Simulation summary

At the r2SCAN level, the CdSiBi₂(1 1 0) surface in I4̄2d, #122 (film thickness 4.6 Å) shows a conduction band minimum below the vacuum level of 4.20 eV.
According to rVV10, an atomically thin sheet of BiScSb₂Te₆ in Cm, #8 (layer count 3) (remark: doubtful) has a conduction band minimum below the vacuum level of 5.59 eV.
According to LDA, the cesium dichloroiodate(112̄0) surface in R3̄m, #166 (film thickness 12.0 Å) has a conduction band minimum below the vacuum level of 3.82 eV.
According to r2SCAN, the Ga₅As₄Sb(112̄0) surface in R3m, #160 (film thickness 4.1 Å) has a conduction band minimum below the vacuum level of 3.68 eV.
According to PBEsol, the AlGa₂P₂Sb(1 0 0) surface in I4̄m2, #119 (film thickness 8.1 Å) has a conduction band minimum below the vacuum level of 4.17 eV.
According to PBEsol, the (010) surface of Ga2Al3P4As in Cm (7.8 Å film) has a conduction band minimum below the vacuum level of 4.36 eV.
At the LDA level, the AlSc₂YN₄(112̄0) surface in R3m, #160 (film thickness 6.4 Å) shows a conduction band minimum below the vacuum level of 2.60 eV.
According to PBEsol, the Sc₂CSe(112̄0) surface in R3̄m, #166 (film thickness 3.5 Å) has a conduction band minimum below the vacuum level of 2.78 eV.
According to HSE06+D3(BJ), the AlGa₂InSb₄(112̄0) surface in P3m1, #156 (film thickness 4.4 Å) has a conduction band minimum below the vacuum level of 3.57 eV.
According to PBE, the Zn₄MnSe₅(112̄0) surface in R3m, #160 (film thickness 4.1 Å) has a conduction band minimum below the vacuum level of 4.13 eV.
According to HSE06, Br replacing I in a sheet of Sc₂PCl₂I (1 out of 4) has a conduction band minimum below the vacuum level of 3.12 eV.
At the PBE level, the (11-20) surface of α-LiAlO2 in R-3m (5.6 Å film) shows a conduction band minimum below the vacuum level of 2.39 eV.
According to HSE06@PBE, the AlGa₂As₃(0 1 0) surface in Imm2, #44 (film thickness 6.0 Å) has a conduction band minimum below the vacuum level of 4.77 eV.
At the PBEsol level, the (11-20) surface of ZrSiC2 in R3m (9.9 Å film) shows a conduction band minimum below the vacuum level of 2.89 eV.
According to PBE, the barium hexafluorostannate(112̄0) surface in R3̄, #148 (film thickness 3.8 Å) has a conduction band minimum below the vacuum level of 3.48 eV.
According to HSE06, the SnGeSi(0 1 0) surface in Cm, #8 (8.3 Å layer with hydrogen surface passivation) has a conduction band minimum below the vacuum level of 3.11 eV.